With rev-vdW-DF2, we obtain for SiH$_{3}$CH$_{3}$ bound to the Si-terminated (210) face of TiSi (unit cell with b < c < a) (remark: this method missed its lab check) an adsorption energy E$_{ads}$ (negative = bound) of -1.17 eV and a formation energy relative to CH$_{4}$(g), SiH$_{4}$(g) and H$_{2}$(g) of -0.93 eV. Calculations on the reaction O-H* + MoCl5 → O-MoCl4* + HCl at a full inhibitor layer of butylphosphonic acid (bound by BuPO3H2 + OH* → PC4H10O3* + H2O; 3.4 per nm²) on OH-terminated amorphous TiO$_{2}$ (4.1 OH nm⁻²) (1.46 nm² cell, gas at 10 Pa) with transition-state theory on HSE06-D3(BJ)//r²SCAN+rVV10 (remark: not checked against measurements; from a constrained structure, not a true saddle; one patch of a glass that a learned potential made; the final products' energy is unknown; with estimated vibrations) yield a lg(r$_{net}$ / s⁻¹) per site, competing pathways excluded, T = 250 °C of -19.8, a lg(r$_{net}$ / s⁻¹) per site, competing pathways excluded, T = 400 °C of -15.7 and a lg(r$_{net}$ / s⁻¹) per site, competing pathways excluded, T = 550 °C of -13.1. With r²SCAN, we obtain for interstitial H paired with interstitial O in tetragonal CuAl$_{2}$ (No. 140) (θ phase structure, 96-site supercell) (remark: not checked against measurements; only an order of magnitude, with no vibrational entropy) a log₁₀ K$_{pair}$ at 100 °C (dilute-limit equilibrium ratio of pair concentration to the product of isolated-solute concentrations, all per host atom) of 2.4 and a log₁₀ K$_{pair}$ at 400 °C (dilute-limit equilibrium ratio of pair concentration to the product of isolated-solute concentrations, all per host atom) of 1.8. With r²SCAN+rVV10, we obtain for the reaction 1/2 N2(g) → N(surface) on Mo(100) slab, initially bare, with N surface coverage of 10.1 atoms per square nanometre (0.79 nm² cell) (remark: this method missed its lab check; a rebuilt layer, which a real surface needn't reach; r2SCAN+rVV10's magnetism here may be an artefact) a cumulative average reaction energy up to this coverage, starting from zero of -2.14 eV and an interval-averaged reaction energy (coverage from 7.6/nm² to the current coverage) of -1.89 eV. With r²SCAN with HSE06 band edges, we obtain for a substitutional Mg impurity at the Hf site in monoclinic ordered Hf$_{0.5}$Zr$_{0.5}$O$_{2}$ (No. 4) (an ordered alloy) (remark: the carriers may be the host's own; a charge may not be stable) a highest stable charge state of 2 e. Calculations on an O atom (bonded to 1 In and 3 Ga at 1.92 to 2.54 Å) in amorphous InGaZnO$_{4}$ generated with a cooling rate of 270 K/ps (defect-free, quenched sample 4) with r²SCAN with semicore states (remark: such values missed their lab check; a learned potential made the glass) yield an electric quadrupole coupling constant C_Q of the O-17 nucleus of 2.35 MHz. Calculations on the loss of Cl⁻ from InCl$_{2}$(NH$_{2}$) on gas-phase electron attachment to leave neutral InCl(NH$_{2}$) with r²SCAN-D4//ωB97X-D3(BJ) (remark: not checked against measurements) yield a thermochemical reaction threshold ΔE(0 K) of 0.19 eV. Calculations on the C-C pair (C$_\text{O}$–C$_\text{O}$) in baddeleyite (ZrO$_{2}$) (in its lowest form at each charge) with DD-r²SCAN (remark: not checked against measurements) yield a relaxation volume in charge state +1 with the Fermi level at the valence band maximum of 2.0 Å^3 and a relaxation volume for q = +1, E$_{F}$ at the CBM of 2.3 Å^3. Calculations on an O atom (bonded to 4 In; 3.17 Å from the defect) at interstitial H (charge +1; as a hydroxyl; nearest metals Zn at 2.4 Å, Ga at 2.5 Å, In at 2.6 Å, In at 2.7 Å and In at 2.7 Å) in amorphous mixed oxide of indium, gallium and zinc in the atomic proportions 2:1:1 with r²SCAN (remark: such values missed their lab check; a learned potential made the glass) yield an electric quadrupole coupling constant C_Q of the O-17 nucleus of -1.52 MHz and a quadrupolar asymmetry parameter η$_{Q}$ of 0.81. With r²SCAN on r²SCAN+rVV10 geometries, we obtain for one CH4 molecule in Si$_{32}$P$_{4}$O$_{74}$ supercell representing PSG with Si/P = 8 (at one cell's bottleneck, in a ring of 7 Si, 2 P and 9 O atoms, centred 1.8 Å from the nearest atom of the undisturbed glass, closest contact H to O 2.02 Å) (remark: not checked against measurements; the glass is a bond-switching model) a gas permeation barrier, taken as the maximum insertion energy along the easiest path through the glass with respect to the free gas of 1.95 eV and a percolation barrier for diffusion through the glass, measured from the deepest site of 1.99 eV. Calculations on the reaction Mo(CO)6 → Mo(CO)5* + CO* at a full inhibitor layer of trimethoxy(propyl)silane (bound by Si(nPr)(OMe)3 → SiC5H13O2* + CH2O* + ½ H2; 2.0 per nm²), less one molecule per cell, on bare W(110) (1.48 nm² cell, gas at 10 Pa) with transition-state theory on optB88-vdW//r²SCAN+rVV10 (remark: not checked against measurements; from a constrained structure, not a true saddle; the reference layer relaxed to a lower form; with estimated vibrations) yield a common logarithm of the rate coefficient for the reverse process (per second) at 250 °C of 9.2 and a log10 of the reaction probability at 250 °C of 0.0. With GGA-PBEsol, we obtain for the band of the antisymmetric N-H stretch of hydrogen-bonded NH2 bonded to Si (one mode per cell) at the reacting site after the step N-H* + HfCp(NMe2)3 → N-Hf(C5H5)(NMe2)2* + HNMe2 on β-Si$_{3}$N$_{4}$(0001) with 6.0 NH$_{2}$/nm² and 6.0 NH/nm² (1.5 nm² cell) (remark: not checked against measurements; the product may have lower forms) an I$_{IR}$ per cell (E ⊥ surface) of 36 km/mol. With LAK on r²SCAN geometries, we obtain for an H atom (neighbours Zn at 1.75 Å (which has 3 O), Ga at 1.88 Å (4 O); nearest O at 2.55 and 2.59 Å; H at 1.77 Å) with the most spin in its sphere at an O vacancy holding two H (charge +1; as two H on metals; the missing O was bonded to 2 Ga and 1 Zn; nearest metals Zn at 1.8 Å, Ga at 1.9 Å, Ga at 2.2 Å, Ga at 3.0 Å and Ga at 3.3 Å) in amorphous Ga-Zn-O with Ga:Zn = 2:1 (remark: a learned potential made the glass; the structure isn't a minimum in HSE06; this form is never the stable one in HSE06) an atomic s spin population ρ$_{s}$ in the PAW sphere of 0.178 electrons. With DD-r²SCAN, we obtain for a substitutional W impurity at the Si site in 4H-SiC (on the quasi-cubic site of Si, net spin 1 μB at charge +1 and 2 μB at charge 0) (remark: such values missed their lab check) a PL FWHM (0 K, electron capture, initial charge +1) of 0.38 eV and a PL band width W(0 K) for hole capture by the 0 state of 0.39 eV. With a collision-limit estimate on r²SCAN-D4//PBE0-D3(BJ), we obtain for the gas-phase reaction [Ca(OEt)2]2 → 2 Ca(OEt)2 (remark: not checked against measurements) a common logarithm of an upper bound on the high-pressure-limit rate constant in s⁻¹ at 200 °C of -5.3, a common logarithm of an upper bound on the high-pressure-limit rate constant in s⁻¹ at 300 °C of -0.6 and a common logarithm of an upper bound on the high-pressure-limit rate constant in s⁻¹ at 400 °C of 2.6. With HSE06-D3(BJ)//r²SCAN+rVV10 with a ωB97M-V cluster correction, we obtain for the reaction SnCl4(g) + H* → SnCl3* + HCl(g) (exchange with a surface group; the two bonds swap partners) at a surface Si atom at a step's edge on hydrogen-covered silicon (001)-2×1 surface containing nonrebonded SB steps (4.73 nm² cell) (remark: not checked against measurements) an activation energy from the adsorbed state of 2.00 eV, an E$_{TS}$ − E(separated reactants) of 1.51 eV, a ΔE‡_rev (adsorbed products) of 1.90 eV and an overall energy barrier including desorption (largest rise from any state to a later one) of 2.00 eV. With r²SCAN+rVV10, we obtain for a surface Ni atom (bonded to 6 Al and 3 Ni, and to N of the adsorbate; 0.1 Å below the adsorbate-free surface's top heavy atom; one of 2 alike) beside intact adsorbed NO on clean NiAl(110) (coverage 1.08 per nm²) a Ni-Al bond length (min) of 2.30 Å, a longest Ni-Al bond distance of 2.79 Å, a shortest Ni–Ni bond length of 2.54 Å, an upper end of the Ni–Ni bond-length range of 2.84 Å and a d(Ni–N_ads) of 1.88 Å. Calculations on polar orthorhombic (Pca21) ZrO2 with Ge on 6.25% of the cation sites (stress-free, one quasi-random Zr30Ge2O64 cell, single domain, axis 1 the long one and 3 along the polarization as counted from fluorite) with HSE (remark: not checked against measurements) yield a piezoelectric tensor element e33 of -1.72 C/m², a piezoelectric tensor element e31 of -2.64 C/m², a piezoelectric tensor element e32 of -1.93 C/m², a piezoelectric tensor element e15 of -0.51 C/m² and a piezoelectric tensor element e24 of 0.92 C/m². With rev-vdW-DF2, we obtain for the CH$_{4}$_ads → CH$_{3}$_ads + H_ads step on the Ru/Si-terminated surface of CsCl-type RuSi(110) (remark: not checked against measurements) a reaction energy with each species adsorbed separately of 0.52 eV. Calculations on the gas-phase reaction [LaMe3]2 → 2 LaMe3 with ωB97M(2)//PBE0-D3(BJ) (remark: not checked against measurements) yield a dissociation enthalpy at 298 K of 236.7 kJ/mol. Calculations on the reaction B-O + H2O → B-OH + H-O of one molecule with one B-O bond in Si$_{28}$B$_{6}$P$_{4}$O$_{75}$ glass (a borophosphosilicate with Si, B and P in the atomic proportions 14:3:2) (at one 1.36 Å bond picked for a low product, with the attacked B bonded to 3 O, and the leaving O to 1 B and 1 Si at an angle of 149° to the bond, with the molecule beside it, before it reacts) with r²SCAN+rVV10 (remark: the glass is a bond-switching model) yield a Bader effective charge of the B being attacked of 2.44 e, a net Bader charge on the departing O of -1.63 e, an atoms-in-molecules (AIM) net charge of the molecule's oxygen of -1.25 e and a net atomic charge of the transferred H from Bader analysis of 0.61 e. With r²SCAN+rVV10, we obtain for a surface Ru atom (bonded to 9 Ru, and to Cl of the adsorbate; 1.2 Å below the adsorbate-free surface's top heavy atom; one of 3 alike) beside reacted MoOCl4 (split into Cl3MoO (on O and Ru) and Cl (on Ru)) on Ru(0001) with one hcp-bound O atom per four top-layer Ru atoms (2×2 periodicity) (coverage 0.99 per nm²) (remark: other products may be lower) a shortest Ru–Ru bond length of 2.57 Å, an upper end of the Ru–Ru bond-length range of 2.72 Å and a d(Ru–Cl_ads) of 2.43 Å. With HSE06-D3(BJ)//r²SCAN+rVV10, we obtain for the etch step (*F)2(*O)3AlF → the surface without it + AlF3(g) (AlF3 leaving; once the site has reacted with 3 HF) on clean α-Al$_{2}$O$_{3}$(0001) (1.37 nm² cell) (remark: not checked against measurements; other bonds change too) a ΔE$_{rxn}$ (to separated products) of 5.97 eV and an energy to desorb the gaseous product of 4.74 eV. With ωB97M-V//ωB97X-D3(BJ), we obtain for gaseous C4H4N (SMILES C1=C[N]C=C1) (remark: not checked against measurements; a ground state's spin is unsure) an adiabatic ionization energy (AIE) of 9.02 eV.